A15 Nb3Rh, Mo_Rh, 1 in every 8 substituted / PBEsol (remark: doubtful) / substitution energy 1.1 eV
PbS2 in Pa-3, (110) surface, 9.7 Å film / mBEEF / electron affinity 3.3 eV
Na4TlI5 in Immm, (010) slab, 13.2 Å thin film / PET-MAD-S 1.6+D3(BJ) (machine-learned potential) / surface energy 0.2 J/m2
SrOs2O6 in P-31m / r²SCAN / energy of formation -1.6 eV/atom